Calculated properties

crystal, symmetry, system, method, remark, result
Hf1 Nb1 O8 Zr2, "P4̄m2, tetragonal", +0.75% biaxial strain parallel to (001), r2SCAN meta-GGA, "doubtful: the average over energy may be far from the value at the Fermi level itself, and can even change the other way", DOS near E_F (about ±0.4 eV) 0.248 states/eV per atom
HgBa2Ca2Mn3O8, P4/mmm, on the lattice of HgBa2Ca2Cu3O8, DFT-LDA, -, DOS near E_F (about ±0.4 eV) 0.341 states/eV per atom; spin polarization P close to the Fermi level 0.74 %; maximum site-projected spin moment 2.933 Bohr magnetons
YVAs2, P4/mmm, +3% biaxial strain in the (001) plane, DFT-LDA, -, DOS near E_F (about ±0.4 eV) 0.866 states/eV per atom; maximum site-projected spin moment 1.816 Bohr magnetons
Fe1 Sb1, "P6₃/mmc, hexagonal", treated as non-magnetic, DFT-LDA, -, DOS near E_F (about ±0.4 eV) 1.362 states/eV per atom